Within one-shot HSE06 on r²SCAN+rVV10 orbitals and geometries, the 5-cation-layer free-standing (111) slab of cubic P-43m HfO₂ (in-plane lattice relaxed, with areas as cut, bare, held to its symmetry) (remark: not checked against measurements; keeps its phase only while its symmetry is held; the k-mesh can miss a band edge) is found to have an electron affinity (EA) from the bulk conduction band minimum, higher-vacuum-level face of 2.51 eV and a bulk-referenced electron affinity (lower-vacuum-level side) of 1.92 eV.

Within HSE06 on r²SCAN+rVV10 geometries, a free-standing (111) film of 2 cation layers cut from polar orthorhombic (Pca21) ZrO2 (polar axis c, with 1 × (OH⁻ added on the positive face and H⁺ added on the negative face) per 46 Å² cell) (remark: not checked against measurements; sensitive to the arrangement of H; the k-mesh can miss a band edge) is found to have an electron affinity (EA) based on the bulk conduction band edge, on the face with positive polarisation charge of 2.11 eV and a bulk-based EA of the negatively polarized surface of 1.77 eV.

a free-standing (011) film of 8 cation layers cut from polar orthorhombic (Pca21) Hf0.5Zr0.5O2 (polar axis c, Hf and Zr in alternate planes, with 1 HF taken up on each face per 37 Å² cell) was studied in r²SCAN+rVV10 (remark: not checked against measurements; it may have no barrier to the lower form; sensitive to the arrangement of H; only metastable; the k-mesh can miss a band edge), where its electron affinity (EA) based on the bulk conduction band edge, on the face with positive polarisation charge equals 2.44 eV and its bulk-based EA of the negatively polarized surface equals 4.38 eV.